Simulation summary

* monoclinic Y6Mg2C in C2/m, no. 12: DFT-PBEsol formation energy from the elements -0.15 eV/atom
* Ti2V2N in P4/mmm: WC (remark: doubtful: it includes the strain energy of another functional's geometry) excess enthalpy over a mechanical mixture of Pm-3m Ti4N and Pm-3m V4N -8.108 meV per atom
* orthorhombic CsO(110) surface in Cmce, no. 64, t_film = 15.9 Å: HSE12s IP 2.78 eV
* HfPd2Cu, (100) film, about 8 Å thick ({110} on the underlying tetragonal axes), with Li for the outermost Cu: DFT-PBEsol average nearest-neighbor distance ⟨d_NN⟩ 2.731 Å, out-of-plane distance between the outermost atoms 7.243 Å, substituent–host nearest-neighbor distance in the film 2.921 Å
* tetragonal CuZrGe in P4/nmm, no. 129: DFT (r2SCAN) formation energy from the elements -0.65 eV/atom
* monoclinic V6BC3 in C2/m, no. 12: DFT (r2SCAN) avg. distance from C to its 6 NNs 2.114 Å, avg. distance from B to its 6 NNs 2.047 Å
* CoPt4Ni in P4/mmm, (110) surface, 3.8 Å film: PBEsol+DMFT computed energy band gap 0.00 eV
* hexagonal Al6Pt4Ca in P-6m2, no. 187, neutral Pt antisite on the Ca site, 66 atoms per supercell: DFT (r2SCAN) D(E) averaged from about 0.4 eV below to about 0.4 eV above E_F 0.361 states/eV per atom
* hexagonal InZr4C2S in P-6m2, no. 187: MS0 D(E) averaged from about 0.4 eV below to about 0.4 eV above E_F 0.251 states/eV per atom
* triclinic V4SrO10 in P-1, no. 2: hybrid DFT (HSE06) (remark: doubtful) computed largest eigenvalue gap in the neighborhood of the Fermi level 2.686 eV
* Y3Sb2Te, (10-10) film, about 11 Å thick ({211} on the underlying cubic axes): vdW-DF-cx WF 3.34 eV
* monoclinic Hf2Sr3BaSe8 in Pm, no. 6: evGW@r²SCAN computed energy band gap 3.58 eV
* orthorhombic Ga3PdSc4 in Pmm2, no. 25, neutral Ga vacancy defect (site 3 of 3), 32 atoms per supercell: GAM D(E) averaged from about 0.4 eV below to about 0.4 eV above E_F 0.926 states/eV per atom
* 2H-CuYO2, Si-on-Cu substitution, x_Si = 12.5%: hybrid DFT (HSE06) computed gap between the highest occupied and lowest unoccupied levels 0.841 eV, M_tot per cell 1 μB, largest single-site spin moment (m_max) 0.099 μB
* MgLa2Al in Fm-3m, (110) surface, 5.4 Å film: DFT (r2SCAN) WF 2.93 eV
* monoclinic Sc4Si3Ge in Cm, no. 8: MACE-MPA-0 (machine-learned potential) formation energy from the elements -0.83 eV/atom
* Bi2As2Se3O4 in Amm2: DFT (r2SCAN) (remark: doubtful: the gap is so narrow that the bands may be inverted) hole eff. mass (directional harmonic avg.) 0.361 m_e
* orthorhombic Mo6Ta5Hf(001) surface in Immm, no. 71, t_film = 20.4 Å: DFT (r2SCAN) average nearest-neighbor distance ⟨d_NN⟩ 2.760 Å, geometric slab thickness excluding atomic radii 18.29 Å, min. internuclear distance 2.703 Å
* orthorhombic AlIrLa(010) surface in Pnma, no. 62, t_film = 8.5 Å: DFT (r2SCAN) average nearest-neighbor distance ⟨d_NN⟩ 2.615 Å, geometric slab thickness excluding atomic radii 6.979 Å, min. internuclear distance 2.534 Å
* cubic SnCuRhTi(110) surface in F-43m, no. 216, t_film = 8.8 Å: TM (remark: doubtful: it includes the strain energy of another functional's geometry) surface energy per unit area 1.86 J/m2
* orthorhombic Al4Co3Ni in Cmmm, no. 65: DFT (r2SCAN) computed energy band gap 0.00 eV
* Rh2ZnGe in P4/mmm, Ir substituting for Rh, 1 in 16: DFT (r2SCAN) lattice constant a 3.006 Å, lattice parameter c 6.016 Å, average bond length at the dopant site (14 nearest neighbors) 2.781 Å, atomic volume change ΔΩ/Ω_0 0.127 %
* tetragonal Ga5PtRh4 in P4/mmm, no. 123: DFT-PBEsol D(E) averaged from about 0.2 eV below to about 0.2 eV above E_F 0.356 states/eV per atom, polycrystalline shear modulus in the Voigt-Reuss-Hill approximation 48.74 GPa, E_VRH 135.5 GPa, elastic stiffness coefficient c11 303.4 GPa, elastic stiffness coefficient c12 123.2 GPa, elastic stiffness coefficient c13 194.6 GPa
* SbTaO4 in Pnna, Mo substituting for Ta, 1 in 8: DFT (r2SCAN) ΔE_sub 3.89 eV